Simulation summary

HSE12 predicts that the (010) surface of TbTaO4 [C2/c] (5.5 Å film) has an electron affinity (EA) of 2.28 eV.

r2SCAN-L predicts that Sb at the Si position in orthorhombic SrTiSi2O7 [Cmcm] (1 out of 8) (remark: doubtful: it includes the strain energy of another functional's geometry) has a substitution energy of 6.13 eV.

PET-OMat-S (machine-learned potential) predicts that rhombohedral LaYSeS [R3m] has a Hill-averaged shear modulus GH of 32.99 GPa, a modulus of elasticity (Hill average) of 86.44 GPa, a C11 of 113.6 GPa, a C12 of 46.07 GPa, a C13 of 65.27 GPa and a C33 of 103.2 GPa.

DFT-r2SCAN predicts that Sb at the Sn position (site 1 of 3) in hexagonal TiFe6Sn6 [P6/mmm] (1 out of 18) (remark: not the ground state) has an a-axis length of 5.324 Å, a c-axis length of 8.934 Å, an average distance from the dopant site to its 6 nearest neighbors of 2.681 Å and a change in cell volume per atom of 0.179 %.

BEEF-vdW predicts that a (110)-oriented tetragonal Sc2RuZn2 surface [I4/mmm] (6.8-Å-thick slab) (remark: doubtful) has a D(E) averaged from about 0.2 eV below to about 0.2 eV above EF of 0.632 states/eV per atom.

DFT (LDA) gives orthorhombic Ta4Re2MoIr [Pmmm] a cell volume per atom of 15.7 A^3/atom.

optPBE-vdW gives Co at the Fe position (site 1 of 5) in monoclinic Fe11Si [C2/m] (1 out of 33) (remark: doubtful: it includes the strain energy of another functional's geometry) a substitution energy of -0.03 eV.

DFT-HSE06 gives a (100)-oriented tetragonal K2NaScF6 surface [I4/m] (11.9-Å-thick slab) a surface formation energy of 0.59 J/m².

AM05 gives orthorhombic Ca3Pt2Au [Cmmm] a D(E) averaged from about 0.2 eV below to about 0.2 eV above EF of 0.296 states/eV per atom.

DFT-r2SCAN predicts that the (110) surface of Ti5Rh4Pt [P4/mmm] (6.1 Å film) has a calculated band gap of 0.00 eV.

DFT-HSE06 predicts that Cs2PbSn2Te4 [C2/m] has a ΔHf of -0.67 eV/atom.

DFT-PBEsol gives Ag at the Pt position in Cr3Si-type Ti3Pt (1 out of 8) a D(E) averaged from about 0.4 eV below to about 0.4 eV above EF of 1.206 states/eV per atom.